DFT results

| formula | space group | functional | result |
|---|---|---|---|
| AgInI₄ | I4̄, tetragonal | r2SCAN+rVV10 | Bader partial charge averaged over Ag sites 0.32 e; Bader partial charge averaged over In sites 1.14 e; Bader partial charge averaged over I sites -0.37 e |
| Pd₃GeAs | Pmc2₁, orthorhombic | DFT (r2SCAN) | interband ε_2 at 0.5 eV 68; interband ε_2 at 0.75 eV 58; interband ε_2 at 1 eV 39; interband ε_2 at 1.25 eV 34; interband ε_2 at 1.5 eV 23; interband ε_2 at 2 eV 17 |
| orthorhombic NH₄MnF₃ | - | r2SCAN+U | electron effective mass m* 0.52 m0 |
| Sr₂MnPt₇P₃ | I4̄m2, tetragonal | DFT (r2SCAN) | K_0 154 GPa |
| Ac₂PuH₈ | Immm, orthorhombic | DFT (r2SCAN) | electron effective mass m* 3.60 m0 |
| BaAu2Ga3 | C2/m | DFT (r2SCAN) | mean Ba Bader volume 27.3 Å^3; mean Au Bader volume 27.1 Å^3; mean Ga Bader volume 18.3 Å^3 |
| C₁₄H₁₆O₂Pd | C222₁, orthorhombic | r2SCAN+rVV10 | valence-band separation E_v1 − E_v2 0.00 eV |
| CuMgScSe₃ | Cmcm, orthorhombic | r2SCAN shifted to the HSE06 gap | n (E ∥ a, λ = 589 nm) 3.29; b-axis refractive index at 589 nm 3.43; refractive index n_c at 589 nm 3.38 |